Calculated properties

[r2SCAN] Cd4AsSe2I [I-42m], neutral Cd vacancy, 32-atom cell: average outward breathing displacement of the defect's nearest neighbours = -0.077 Å, maximum host-atom displacement Δr_max = 0.229 Å
[r2SCAN] K2HF [R-3m], neutral K vacancy, 52-atom cell: average outward breathing displacement of the defect's nearest neighbours = 0.231 Å, maximum host-atom displacement Δr_max = 0.255 Å
[r2SCAN] monoclinic B8PAs6Sb [Cm], neutral boron vacancy (V_B) (site 4 of 8), simulation box of 32 atoms: average outward breathing displacement of the defect's nearest neighbours = -0.078 Å, maximum host-atom displacement Δr_max = 0.137 Å
[r2SCAN] trigonal ZnHg2SeTe2 [P3m1], neutral mercury vacancy (V_Hg) (next to 1 Se and 3 Te), simulation box of 24 atoms: average outward breathing displacement of the defect's nearest neighbours = -0.289 Å, maximum host-atom displacement Δr_max = 0.330 Å
[r2SCAN] TaPd5Al [P4/mmm], neutral Pd vacancy (12-fold site), 28-atom cell: average outward breathing displacement of the defect's nearest neighbours = -0.045 Å, maximum host-atom displacement Δr_max = 0.063 Å
[r2SCAN] Fe4Pt3Ni5 [Amm2], neutral Fe-on-Pt antisite (next to 6 Fe and 6 Ni), 24-atom cell: average outward breathing displacement of the defect's nearest neighbours = -0.035 Å, maximum host-atom displacement Δr_max = 0.060 Å
[rVV10] monoclinic PtSn3S5Te3 [Cm], neutral tin vacancy (V_Sn) (site 3 of 3), simulation box of 24 atoms: average outward breathing displacement of the defect's nearest neighbours = -0.385 Å, maximum host-atom displacement Δr_max = 2.345 Å
[r2SCAN] Fr2KAgF6 [Fm-3m], neutral Fr vacancy, 30-atom cell: average outward breathing displacement of the defect's nearest neighbours = 0.116 Å, maximum host-atom displacement Δr_max = 0.294 Å
[r2SCAN] tetragonal Ga3CuIr4La2 [P-4m2], neutral iridium vacancy (V_Ir) (site 2 of 3), simulation box of 30 atoms: average outward breathing displacement of the defect's nearest neighbours = -0.123 Å, maximum host-atom displacement Δr_max = 0.148 Å
[r2SCAN] trigonal Al3Cu3Ir2 [P3m1], neutral aluminum vacancy (V_Al) (6-fold site), simulation box of 32 atoms: average outward breathing displacement of the defect's nearest neighbours = -0.045 Å, maximum host-atom displacement Δr_max = 1.435 Å
[r2SCAN] triclinic Sn2Ag8Mg [P-1], neutral silver vacancy (V_Ag) (site 1 of 4), simulation box of 33 atoms: average outward breathing displacement of the defect's nearest neighbours = -0.038 Å, maximum host-atom displacement Δr_max = 0.136 Å
[r2SCAN] HfTaNbN3 [P3m1], neutral Nb vacancy (site 2 of 2), 48-atom cell: average outward breathing displacement of the defect's nearest neighbours = 0.059 Å, maximum host-atom displacement Δr_max = 0.095 Å